{"formula": "Ge6SSeTe4", "sg": "P1", "case": "neutral Te vacancy (site 1 of 4), 24-atom cell, from the pure elements", "xc": "PET-OMAD-S (machine-learned potential)", "defect formation enthalpy ΔH_f [eV]": 1.95}
{"formula": "Yb2Pd2In", "sg": "P4/mbm", "case": "Cd substituting for In, 1 in 6", "xc": "PET-OMat-S (machine-learned potential)", "remark": "doubtful: it relaxed to a cell whose proportions differ from the given one's by over 8%", "ΔE_sub [eV]": 0.29}
{"formula": "Bi2GeO5", "sg": "Cm", "case": "As substituting for O (site 3 of 4), 1 in 20", "xc": "DFT (LDA)", "remark": "doubtful: it includes the strain energy of another functional's geometry", "ΔE_sub [eV]": 5.16}
{"formula": "MgPd₂Au₅", "sg": "Pbam, No. 55", "case": "cadmium substitutional on gold (Cd_Au) (site 3 of 3), 1 of 20 replaced", "xc": "DFT-r2SCAN", "near-Fermi-level density of states (DOS, window half-width ≈ 0.4 eV) [states/eV per atom]": 0.246}
{"formula": "Ti₅Al₂N₃", "sg": "R3̄m, No. 166", "case": "hafnium substitutional on titanium (Hf_Ti) (site 2 of 3), 1 of 20 replaced", "xc": "HSE12", "near-Fermi-level density of states (DOS, window half-width ≈ 0.4 eV) [states/eV per atom]": 0.319}
{"formula": "Hf2MnRh", "sg": "Fm-3m", "case": "(110) surface, 9.0 Å film", "xc": "DFT-HSE06", "remark": "doubtful", "work function [eV]": 4.10}
{"formula": "tetragonal WO₃", "sg": "P4/ncc, No. 130", "case": "zinc substitutional on tungsten (Zn_W), 1 of 8 replaced", "xc": "DFT-PBEsol", "remark": "doubtful: the cell isn't fully relaxed", "ΔE_sub [eV]": 11.03}
{"formula": "In3Ga2AlAs6", "sg": "Pm", "case": "neutral Ga interstitial, 24-atom cell, from the pure elements", "xc": "DFT-r2SCAN", "remark": "doubtful", "defect formation enthalpy ΔH_f [eV]": 2.65}
{"formula": "Y₄RhAl", "sg": "F4̄3m, No. 216", "case": "gold substitutional on rhodium (Au_Rh), 1 of 4 replaced", "xc": "SCAN+rVV10", "near-Fermi-level density of states (DOS, window half-width ≈ 0.4 eV) [states/eV per atom]": 0.843}
{"formula": "D0a NbPt₃ (100)", "case": "6.8 Å slab", "xc": "MS-B86bl", "remark": "doubtful: it includes the strain energy of another functional's geometry", "γ_surf [J/m2]": 1.93}
{"formula": "V₃S₂", "case": "titanium substitutional on vanadium (Ti_V) (13-fold site) in a sheet, x_Ti = 16.7%", "xc": "HSEsol", "near-Fermi-level density of states (DOS, window half-width ≈ 0.4 eV) [states/eV per atom]": 0.447}
{"formula": "HfNi₄Au", "sg": "F4̄3m, No. 216", "case": "neutral nickel-site vacancy (V_Ni), supercell size: 24 atoms, reference: pure elements", "xc": "MACE-MPA-0 (machine-learned potential)", "defect formation enthalpy ΔH_f [eV]": 1.42}
{"formula": "Y₂AlGaO₆", "sg": "P2₁/c, No. 14", "xc": "DFT-PBEsol", "harmonic average of the effective mass of holes over crystal directions [m_0]": 1.148, "ΔH_mix relative to YGaO₃ (Pnma) and YAlO₃ (Pnma) [meV atom⁻¹]": 3.837}
{"formula": "Ta₂NiSi₂", "sg": "C2/m, No. 12", "xc": "DFT-PBEsol", "Θ_D (elastic) [K]": 479.9}
{"formula": "Sr₃Pd₂As₃", "sg": "P2₁/m, No. 11", "case": "neutral arsenic-on-palladium antisite (As_Pd), supercell size: 32 atoms, reference: pure elements", "xc": "optB88-vdW", "remark": "doubtful: it includes the strain energy of another functional's geometry", "defect formation enthalpy ΔH_f [eV]": 1.10}
{"formula": "TiPt₆In", "sg": "P4/mmm, No. 123", "case": "neutral titanium-site vacancy (V_Ti), supercell size: 32 atoms, reference: pure elements", "xc": "DFT-PBEsol", "defect formation enthalpy ΔH_f [eV]": 4.76}
{"formula": "Mg2Zr2Ti", "sg": "I4/mmm", "xc": "DFT-PBEsol", "lowest zone-center optical phonon frequency (negative if imaginary) [cm⁻¹]": 97.94}
{"formula": "powellite (CaMoO₄)", "case": "chromium substitutional on calcium (Cr_Ca), 1 of 4 replaced", "xc": "DFT-r2SCAN", "net spin magnetic moment per cell [Bohr magnetons]": 4, "largest atomic spin magnetic moment [Bohr magnetons]": 3.252}
{"formula": "Ti₅NbC₃", "sg": "C2/m, No. 12", "case": "magnesium substitutional on titanium (Mg_Ti) (site 2 of 4), 1 of 20 replaced", "xc": "PET-OMat-S (machine-learned potential)", "ΔE_sub [eV]": 2.14}
{"formula": "Pb₈S₃SeTe₄", "sg": "R3̄m, No. 166", "case": "neutral lead-site vacancy (V_Pb) (next to 3 S and 3 Te), supercell size: 32 atoms, reference: pure elements", "xc": "MACE-MPA-0 (machine-learned potential)", "defect formation enthalpy ΔH_f [eV]": 1.35}
{"formula": "CdHg2ZnS4", "sg": "P3m1", "case": "(11-20) surface, 6.1 Å film", "xc": "DFT-PBEsol", "CBM depth below vacuum [eV]": 4.34}
{"formula": "Sr₂TiO₃F₂", "sg": "P4/nmm, No. 129", "case": "vanadium substitutional on titanium, x_V = 25%", "xc": "M05-2X", "net spin magnetic moment per cell [Bohr magnetons]": 1, "largest atomic spin magnetic moment [Bohr magnetons]": 0.969}
{"formula": "Ta₂Co₃Au₂ (0001)", "sg": "R3̄m, No. 166", "case": "13.3 Å slab", "xc": "DFT-PBEsol", "γ_surf [J/m2]": 1.46}
{"formula": "Bi₂S₃", "sg": "P1̄, No. 2", "xc": "DFT-HSE06", "calculated largest E_g near the Fermi energy [eV]": 1.216, "calculated E_LUMO − E_HOMO [eV]": 1.216, "observed": "Bi2S3 (orthorhombic, Pnma): band gap = 1.3 eV"}